We ran r2SCAN meta-GGA on a Pb_W center (site 2 of 2) in Ti3Nb2W2N7 [P3m1, trigonal] (dopant: Pb, 25%) and found that its lattice constant a is 2.921 Å, its lattice constant c is 20.25 Å and its change in volume per atom is 5.272 %.
When an As_Si center in La2AlSi [Pmc21, orthorhombic] (1 out of 8) is calculated with r2SCAN meta-GGA, the lattice constant a is 4.156 Å, the lattice constant b is 6.152 Å, the lattice constant c is 8.623 Å, the mean distance from the doped site to its 2 nearest neighbours is 2.668 Å and the change in volume per atom is -0.111 %.
We ran rVV10 on a Ce_W center in 2H-WSe2 [P63/mmc, hexagonal] (1 out of 8) and found that its lattice constant a is 3.431 Å, its lattice constant c is 13.12 Å, its mean distance from the doped site to its 6 nearest neighbours is 2.774 Å and its change in volume per atom is 4.218 %.
We ran HSE06 hybrid DFT on ordered Na0.5Li0.5VS2 [P-3m1, trigonal] and found that its lattice constant a is 3.235 Å, its lattice constant c is 13.28 Å, its density is 3.588 g/cm³, its mean distance to the nearest neighbour is 2.432 Å and its mean distance from S to its 3 nearest neighbours is 2.359 Å.
We ran r2SCAN meta-GGA on Ca8Bi5S [I-4, tetragonal] and found that its lattice constant a is 9.445 Å and its lattice constant c is 9.693 Å.
We ran r2SCAN meta-GGA on NbRuAu [Cmcm, orthorhombic] and found that its lattice constant a is 3.088 Å, its lattice constant b is 14.44 Å and its lattice constant c is 4.390 Å.
We ran r2SCAN meta-GGA on As substituting for P (site 5 of 8) in In7GaP8 [Cm] (1 in 16) and found that its lattice constant a is 27.18 Å, its lattice constant b is 4.143 Å, its lattice constant c is 7.188 Å, its mean distance from the doped site to its 4 nearest neighbours is 2.586 Å and its change in volume per atom is 0.626 %.
We ran r2SCAN meta-GGA on a Zn_Co center in CoOsF6 [R-3, rhombohedral] (1 out of 4) and found that its lattice constant a is 5.064 Å, its lattice constant c is 13.78 Å, its mean distance from the doped site to its 6 nearest neighbours is 2.027 Å and its change in volume per atom is 1.027 %.
We ran HSE06 hybrid DFT on La3InO6 [Cmc21, orthorhombic] and found that its lattice constant a is 9.449 Å, its lattice constant b is 11.88 Å and its lattice constant c is 5.825 Å.
When a Se_Te center (site 1 of 3) in ordered Cd0.5Hg0.5S0.25Te0.75 [Pmm2, orthorhombic] (1 out of 12) is calculated with r2SCAN meta-GGA, the lattice constant a is 4.525 Å, the lattice constant b is 4.525 Å, the lattice constant c is 12.64 Å, the mean distance from the doped site to its 4 nearest neighbours is 2.695 Å and the change in volume per atom is -1.145 %.
We ran r2SCAN meta-GGA on Zn substituting for V in Ni3V2O8 [Cmce] (1 in 4) and found that its lattice constant a is 5.766 Å, its lattice constant b is 11.33 Å, its lattice constant c is 8.224 Å, its mean distance from the doped site to its 4 nearest neighbours is 1.956 Å and its change in volume per atom is -1.938 %.
We ran r2SCAN meta-GGA on ScTeS [Cmcm, orthorhombic] and found that its lattice constant a is 3.979 Å, its lattice constant b is 14.54 Å and its lattice constant c is 5.278 Å.
When a Bi_Sn center (next to 3 S and 3 Se) in Sn3PtS4Se4 [Pm, monoclinic] (1 out of 6) is calculated with r²SCAN+D3(BJ), the lattice constant a is 6.453 Å, the lattice constant b is 3.735 Å, the lattice constant c is 12.07 Å, the mean distance from the doped site to its 6 nearest neighbours is 2.756 Å and the change in volume per atom is 2.182 %.
When Bi substituting for Sn (next to 1 Ge and 3 Sn) in Sn5Ge7 [P3] (1 in 15) is calculated with r2SCAN meta-GGA, the lattice constant a is 7.408 Å, the lattice constant c is 7.070 Å, the mean distance from the doped site to its 4 nearest neighbours is 2.862 Å and the change in volume per atom is 0.872 %.
When Ta2W3Mo2 [C2/m, monoclinic] is calculated with r2SCAN meta-GGA, the lattice constant a is 4.543 Å, the lattice constant b is 3.188 Å and the lattice constant c is 15.95 Å.
We ran r2SCAN meta-GGA on a Lu_Ba center in Ba3NiO4 [R-3c, rhombohedral] (1 out of 12) and found that its lattice constant a is 7.749 Å, its lattice constant c is 16.55 Å, its mean distance from the doped site to its 7 nearest neighbours is 2.415 Å and its change in volume per atom is -2.880 %.
We ran r2SCAN meta-GGA on Cu2ZnI4 [I-42m, tetragonal] and found that its lattice constant a is 6.071 Å and its lattice constant c is 11.91 Å.
We ran r2SCAN meta-GGA on In substituting for Pd (5-fold site) in Y2Pd3PtGe4 [C222] (1 in 9) and found that its lattice constant a is 6.010 Å, its lattice constant b is 6.024 Å, its lattice constant c is 10.37 Å, its mean distance from the doped site to its 5 nearest neighbours is 2.694 Å and its change in volume per atom is 2.563 %.
When a Be_Co center in L12 TaCo3 [Pm-3m, cubic] (dopant: Be, 8.33%) is calculated with r2SCAN meta-GGA, the lattice constant a is 3.595 Å, the mean distance from the doped site to its 12 nearest neighbours is 2.534 Å and the change in volume per atom is -0.486 %.
When ScNbO4 [C2/m, monoclinic] is calculated with HSE06 hybrid DFT, the lattice constant a is 12.85 Å, the lattice constant b is 3.889 Å, the lattice constant c is 6.831 Å, the density is 4.107 g/cm³, the mean distance to the nearest neighbour is 1.922 Å and the β of the conventional cell is 107.0 °.
We ran DFT (PBEsol) on a Pd_Rh center in La5Rh2Au [Fmmm, orthorhombic] (1 out of 8) and found that its lattice constant a is 10.99 Å, its lattice constant b is 11.24 Å, its lattice constant c is 13.70 Å, its mean distance from the doped site to its 9 nearest neighbours is 3.063 Å and its change in volume per atom is 0.203 %.
When SrMg5 [P4/mmm, tetragonal] is calculated with r2SCAN meta-GGA, the lattice constant a is 3.593 Å and the lattice constant c is 12.39 Å.
When Pd4In3Al [R3] is calculated with r2SCAN meta-GGA, the lattice constant a is 7.347 Å and the lattice constant c is 8.754 Å.
When In substituting for Si in Cu2SiS3 [Cmc21] (1 in 6) is calculated with r2SCAN meta-GGA, the lattice constant a is 11.00 Å, the lattice constant b is 6.383 Å, the lattice constant c is 6.110 Å, the mean distance from the doped site to its 4 nearest neighbours is 2.442 Å and the change in volume per atom is 2.454 %.